DFT results

Ca3W2N6 (101) surface (I4/mmm, No. 139), 11.4 Å thick film | HISS+SOC | computed band gap 1.56 eV
K2BrClF2 (Fmm2) | HSE12s | computed band gap 4.04 eV
BaCa2Mg (P4mm), (110) surface, 8.7 Å film | hybrid DFT (HSE06) | computed band gap 0.00 eV
CrAlSe3 (Cmc21, No. 36) | hybrid DFT (HSE06) | computed band gap 1.21 eV